DFT results

* Co4HfZrSi4 [Cmmm, no. 65]: PW91 DOS near EF (about ±0.2 eV) 0.541 states/eV per atom
* Ni3In2 [R-3m]: SCAN DOS near EF (about ±0.2 eV) 0.485 states/eV per atom
* PtNi3Al4 [Pm, no. 6], uniaxial ε_[010] = +3%, ε⊥ = 0: DFT-PBEsol DOS near EF (about ±0.2 eV) 0.366 states/eV per atom, elastic strain energy 9.552 meV per atom, axial stress under uniaxial loading (tensile positive) 7.930 GPa
* alpha-tin monoxide [P4/nmm, no. 129], (001)-plane biaxial strain: -2.25%: PBE+D3(BJ) DOS near EF (about ±0.2 eV) 0.063 states/eV per atom, elastic strain energy 9.513 meV per atom, average in-plane normal stress (+ tensile, − compressive) -4.017 GPa